Computed values

When ScTiN2 in C2/m is calculated with r2SCAN, the K0 is 250 GPa.

We ran r²SCAN+rVV10 on the (110) surface of Cd3Zn5Br16 in C2 and found that its surface energy σ is 0.24 J/m².

We ran HSE06+D3 on HfSnSe4 in P-3m1 and found that its magnetic moment per atom is 0.00 μ_B/atom.

When Ba2Y2O5 in C2/m, no. 12 is calculated with r2SCAN, the magnetic moment per atom is 0.00 μ_B/atom.

When Ag2ZnO2 in P4_12_12, no. 92 is calculated with r2SCAN, the crystal density is 7.36 g/cm3, the decomposition energy ΔEd (compound minus competing phases) is 12 meV per atom and the E_coh is 3.31 eV atom⁻¹.

When BiRhSe in Pbca, no. 61 (temperature: 600, bands: hse06, carriers: electrons, doping: 19) is calculated with phonons at Γ and the response to a field (r²SCAN+rVV10), the AMSET input static dielectric constant ε0 is 34.2 and the effective polar-optical-phonon (POP) energy is 18 meV.

When TaWB2 in I-4m2, no. 119 is calculated with r2SCAN, the ρ(300 K) for 8 nm × 8 nm wire from r2SCAN is 28.2 μΩ-cm.

When SrLa2Nb2WO12 in C2/c, no. 15 is calculated with HSE06, the computed band-gap energy is 5.14 eV.

When Hf2(CN2)F6 in I222, no. 23 is calculated with r²SCANh, the magnetic moment per atom is 0.00 μ_B/atom.

We ran HSE06 on BaSe2 in P6_3/mmc, no. 194 and found that its minimum vertical separation between the two lowest conduction bands near the CBM (HSE06, up to 5 eV) is 0.48 eV and its HSE06-calculated limited DOS effective mass of electrons is 1.82 mₑ.

We ran r2SCAN on BAsO3 in R3c, no. 161 and found that its crystal density is 3.23 g/cm3, its decomposition energy ΔEd (compound minus competing phases) is 68 meV per atom and its E_coh is 5.35 eV atom⁻¹.

We ran r²SCAN+rVV10 on Zr2Ni2InBi in I-42d, no. 122 and found that its ΔHf is -0.57 eV atom⁻¹.

When Mg12HfV4O18 in P2/m is calculated with r²SCAN+U, the average volume per atom is 9.8 Å³/atom.

We ran r2SCAN on DyNi4Cd in F-43m, no. 216 and found that its shear modulus G is 69 GPa and its Young modulus is 179 GPa.

We ran r²SCAN+rVV10 on AgCuGa2Te2Se2 in C2, no. 5 and found that its shear modulus G is 22 GPa and its Young modulus is 59 GPa.

We ran r2SCAN on M-YTaO4 in C2/c, no. 15 and found that its electronic part of the relative permittivity (εel) is 4.29, its frequency of the lowest-lying optic mode at the zone centre is 115 1/cm, its wavenumber of the highest vibrational mode at the Brillouin zone center with TO–LO splitting is 834 1/cm, its frequency of the softest polar mode is 159 1/cm and its zero-frequency birefringence is 1.77.

We ran HSE06 on KMgAlP2 in P3m1, no. 156 (temperature: 300) and found that its highest principal lattice thermal conductivity at 300 K from the Peierls–Boltzmann equation with the HSE06 hybrid functional is 7.55 W/(m·K), its average isotopically pure lattice thermal conductivity at 300 K (BTE, HSE06) is 5.87 W/(m·K), its four-phonon scattering fraction for heat-carrying phonons at 300 K (BTE, HSE06) is 10.2 %, its HSE06 BTE mean free path Λ50 at 50% thermal conductivity accumulation at 300 K is 21.4 nm, its BTE-calculated a-axis lattice thermal conductivity κL at T = 300 K at the HSE06 level is 7.55 W/(m·K) and its b-axis lattice thermal conductivity at 300 K (HSE06, phonon BTE) is 7.55 W/(m·K).

When TiNiCu3 in Cm, no. 8 is calculated with r2SCAN, the ΔHf is -0.18 eV atom⁻¹.

When Mg2IrAuSb2 in P-4m2, no. 115 is calculated with r²SCAN+rVV10, from the optical spectrum, the Drude plasma energy ħω_p is 4.62 eV.

When PdZrS2 in P3m1, no. 156 is calculated with r²SCAN+rVV10, the crystal density is 5.64 g/cm3, the decomposition energy ΔEd (compound minus competing phases) is 90 meV per atom and the E_coh is 5.42 eV atom⁻¹.

We ran r2SCAN on the (011) surface of YTiNbO6 in P21/c and found that its surface energy σ is 1.18 J/m².

We ran r²SCAN+U on 2H-AgCoO2 and found that its K0 is 188 GPa.

We ran G0W0@r²SCAN (with r²SCAN's spin-orbit coupling added) on Y2Zr4O11 in Cm, no. 8 and found that its computed smallest direct gap from G0W0 with spin-orbit coupling is 6.29 eV and its smallest vertical gap minus band gap by single-shot GW including spin-orbit effects is 0.20 eV.

We ran r2SCAN on Ti6NbN7 in R-3, no. 148 (nonmagnetic calculation) and found that its ΔHf is -1.84 eV atom⁻¹.